DFT results

Crystal, Symmetry, System, Method, Exchange splitting of the conduction band edge from G0W0 on top of r2SCAN including spin-orbit coupling [eV]
NiSb2O6 (nickel antimonate), P42/mnm, start: r²SCAN, spin-polarised G0W0 from r2SCAN (with r2SCAN+U's spin-orbit coupling added), 0.00